Simulation summary

[r2SCAN] ScTiMn4 [R3m], (10-17) surface: surface energy per unit area = 1.9 J/m2